Computed values

compound, symmetry, case, method, remark, result
rhombohedral perovskite LAO, -, "N_O–V_Al center, charge +2, C1 symmetry, local vibrational mode: the 3rd highest of 3 found about its light atoms", HSE06 at r2SCAN's lattice, "its lab check passed, but had no case like this", harmonic vibrational frequency 858 cm⁻¹
a free-standing (111) film of 5 cation layers cut from cubic (Fm-3m) ZrO2, -, with 2 × (O replaced by NH) on each face per 45 Å² cell, LDA on r2SCAN+rVV10 geometries, "not checked against measurements; the film left that phase as it relaxed, and what it became depends on the search", "surface excess energy per unit area, averaged over the top and bottom surfaces and referenced to the crystal and free NH3 and H2O at 0 K 1.889 J m⁻²; relative energy ΔE with the bulk m-phase (P21/c) and isolated NH3 and H2O at 0 K as reference states 621.9 meV per cation"
clean Si(001)-2×1, -, "band of the antisymmetric Ge-H stretch of GeH2 bonded to Ge (mixed with the antisymmetric Ge-H stretch of GeH2 bonded to two Ge; one mode per cell) at the reacting site after the step Ge2H6(g) → Ge2H5* + H* (at the two atoms of one dimer (bare Ge and bare Ge)), 2.4 nm² cell", r2SCAN+rVV10, the product may have lower forms, average length of the stretching bonds 1.531 angstrom; bond-parallel Cartesian force constant k_∥ between the two bonded atoms 15.9 eV/Å²; contribution of the assigned motion to the band 66 %
gaseous GaBr3(PMe3), -, name: tribromo(trimethylphosphine)gallium, binary-encounter-Bethe (BEB) theory on G0W0 levels//ωB97X-D3(BJ), not checked against measurements, electron-impact TICS at 70 eV 28.6 Å²; electron-impact TICS at 100 eV 27.1 Å²; electron-impact TICS at 200 eV 20.8 Å²; electron-impact TICS at 500 eV 12.1 Å²; electron-impact TICS at 1000 eV 7.34 Å²
amorphous Ga2O3, -, "O atom (bonded to 3 Ga; 2.77 Å from the defect) at interstitial H (charge -1; as a hydroxyl; nearest metals Ga at 2.4 Å, Ga at 2.6 Å, Ga at 3.0 Å, Ga at 3.4 Å and Ga at 3.4 Å)", HSE06 on r2SCAN geometries, such values missed their lab check; a learned potential made the glass; metals trap two of the electrons; includes a lasting rearrangement of the glass, C_Q(¹⁷O) 5.13 MHz
aluminum nitride (AlN), No. 186, "ordered alloy with B on 1 of 2 Al sites, wurtzite structure, neutral AlBN2 cell of symmetry Cm, B fills whole (0001) planes, in shear on (10-10) along [-12-10], other stresses relaxed", r2SCAN meta-GGA, "the cell distorts with no load, and only one orientation of that was followed; B has broken a bond, so the cell is no longer wurtzite", energy increase ΔE relative to the unsheared crystal at 15.8% shear strain 47.3 meV atom⁻¹; energy increase ΔE relative to the unsheared crystal at 17.5% shear strain 54.7 meV atom⁻¹
"(Si, Sn) co-doped monoclinic ZrO2 (P21/c) with 3.12% Si and 3.12% Sn on the cation sites", -, "stress-free, one quasi-random Zr30SiSnO64 cell", DFT (PBEsol), not checked against measurements, ε_∞ (mean) 5.22
bixbyite indium(III) oxide, -, "point defect Au_In, charge +1, spin 1/2, on the In site with 6 O at a mean 2.18 Å, about Ci symmetry, nucleus: In with 6 O at 2.12 to 2.27 Å, 3.35 Å from the atom with the most spin, mean of 2 alike", DD-PBE0 on HSE06 geometries, this charge is never the stable one, indium-115 quadrupole coupling constant eQV_zz/h 148 MHz; net spin within the atom's Voronoi cell 0.000 electrons